Computed values

Within DD-r2SCANH with spin-orbit coupling, rubidium metatitanate in Cmcm is found to have a minimum direct energy gap less the fundamental gap with the dielectric-dependent hybrid DD-r²SCANH of 0.10 eV.
Hg2SeS in P-4m2 was studied in HSE06, where its theoretical energy gap equals 0.00 eV.
SnRh3Sc4(0 0 1) surface in Amm2 was studied in RPBE (remark: on the first side of (001), next to Rh, Sc and Sn), where its RPBE dissociative adsorption energy of N2 (adjacent fragments) equals -1.50 eV.
InBiBa2S5(0 1 0) surface in Pnma was studied in r2SCAN+rVV10, where its surface formation energy equals 0.47 J m⁻².
RuNiCaB2 in I-4m2 was studied in r2SCAN, where its ΔEf equals -0.46 eV per atom.
In2MgAs2 in P6_3/mmc was studied in HSE06, where its ΔEf equals -0.36 eV per atom.
barium copper sulfur fluoride(1 0 2) surface in P4/nmm was studied in r2SCAN, where its surface formation energy equals 0.47 J m⁻².
BiSr2LiSe in P2_1/m was studied in r2SCAN, where its mass density equals 5.21 g/cm^3, its energy relative to competing phases equals 84 meV per atom and its E_coh equals 3.47 eV per atom.
IrYTe4(1 0 1) surface in Pnma was studied in r2SCAN+rVV10, where its surface formation energy equals 0.59 J m⁻².
hexagonal perovskite Ta4Ba5O15(0001) surface was studied in r2SCAN, where its ionization energy equals 4.97 eV.
Ca3(PO4)2 in P-1 was studied in DD-r2SCANH, where its theoretical energy gap equals 9.20 eV.
Experiment gives HgTe (F-43m) a cohesive energy of 295 kJ/mol (heats of formation). Experiment gives HgTe (zincblende, F-43m) a density of 8.08 g/cm³. Within r2SCAN+rVV10, mercuric telluride in Pa-3 is found to have a mass density of 8.70 g/cm^3, an energy relative to competing phases of 43 meV per atom, an E_coh of 1.74 eV per atom and a total DOS at the Fermi energy of 0.01 per eV per atom.
RhVO4 in P21 was studied in r2SCAN+U, where its volume magnetization μ0M equals 0.00 T.
Within r2SCAN, Mg2PbO4 in Imma is found to have a ΔEf of -2.09 eV per atom.
A neutral oxygen vacancy in gadolinium aluminum garnet (GdAG) (O-rich limit) was studied in r2SCAN, where its E_form equals 6.93 eV.
Within r2SCAN, a neutral O vacancy in Ca2PbZrSi2O10 in P-1 (O-rich) is found to have an E_form of 2.03 eV.